PBE+D3(BJ) predicts that a neutral S vacancy (next to 1 Ge and 2 Si) in SnSiGe2S4Se4 in Pm (24-atom cell, from the pure elements) has a defect formation enthalpy ΔH_f of 1.27 eV.
r2SCAN+rVV10 predicts that a neutral vacancy on the molybdenum sublattice (V_Mo) (next to 6 S) in MoWS3Se in #156 (36-atom supercell, elemental reference states) (remark: doubtful: it includes the strain energy of another functional's geometry) has a defect formation enthalpy ΔH_f of 7.04 eV.
vdW-DF-cx gives a neutral vacancy on the tellurium sublattice (V_Te) (site 1 of 2) in Zn6SSe3Te2 in #156 (36-atom supercell, elemental reference states) (remark: doubtful: it includes the strain energy of another functional's geometry) a defect formation enthalpy ΔH_f of 3.31 eV.
DFT-PBEsol gives a neutral vacancy on the arsenic sublattice (V_As) (site 4 of 4) in Al4PAs3 in #8 (32-atom supercell, elemental reference states) (remark: doubtful: it includes the strain energy of another functional's geometry) a defect formation enthalpy ΔH_f of 3.82 eV.
vdW-DF-cx predicts that a neutral vacancy on the hafnium sublattice (V_Hf) in Ti3HfCN3 in #160 (+4.5% biaxial (0001) strain, 32-atom supercell, elemental reference states) (remark: doubtful: it includes the strain energy of another functional's geometry) has a defect formation enthalpy ΔH_f of 3.88 eV.
DFT-PBEsol predicts that a neutral vacancy on the indium sublattice (V_In) in Ag6ZnIn in #123 (32-atom supercell, elemental reference states) (remark: doubtful: it includes the strain energy of another functional's geometry) has a defect formation enthalpy ΔH_f of 1.62 eV.
DFT-PBEsol gives a neutral vacancy on the hafnium sublattice (V_Hf) in HfTa2Si6 in #21 (36-atom supercell, elemental reference states) a defect formation enthalpy ΔH_f of 4.05 eV.
DFT-PBE gives a neutral vacancy on the antimony sublattice (V_Sb) (site 1 of 2) in GeSb2SeTe3 in #160 (28-atom supercell, elemental reference states) (remark: doubtful: it includes the strain energy of another functional's geometry) a defect formation enthalpy ΔH_f of 1.42 eV.
DFT-PBEsol predicts that a neutral Cu-on-S antisite (5-fold site) in covellite CuS in P63/mmc (36-atom cell, Cu-rich) has a defect formation enthalpy ΔH_f of 3.09 eV.
DFT (LDA) predicts that a neutral O vacancy (next to 3 Sc) in Y2ScAlO6 in P-6m2 (30-atom cell, from the pure elements) (remark: doubtful: it includes the strain energy of another functional's geometry) has a defect formation enthalpy ΔH_f of 6.84 eV.
DFT-PBE gives a neutral Ag-on-Cu antisite in AgCuO in Cmme (24-atom cell, from the pure elements) a defect formation enthalpy ΔH_f of 0.61 eV.
r2SCAN+SOC gives neutral tantalum on the tungsten site (Ta_W) in TaWN2 in #25 (32-atom supercell, elemental reference states) (remark: doubtful: it includes the strain energy of another functional's geometry) a defect formation enthalpy ΔH_f of -2.39 eV.
PET-OMat-S (machine-learned potential) predicts that a neutral vacancy on the nitrogen sublattice (V_N) in nitratine (nitrate of soda) (30-atom supercell, elemental reference states) has a defect formation enthalpy ΔH_f of 2.86 eV.
DFT-PBEsol gives a neutral Ge vacancy (site 2 of 3) in Ge3Si3N8 in Pm (28-atom cell, from the pure elements) a defect formation enthalpy ΔH_f of 9.28 eV.
DFT-PBE predicts that a neutral vacancy on the niobium sublattice (V_Nb) in Ta3Nb2C5 in #166 (40-atom supercell, elemental reference states) has a defect formation enthalpy ΔH_f of 4.29 eV.
DFT-PBE predicts that a neutral vacancy on the titanium sublattice (V_Ti) in titanium(IV) oxide in #152 (supercell of 27 atoms, under oxygen-rich conditions) has a defect formation enthalpy ΔH_f of 4.99 eV.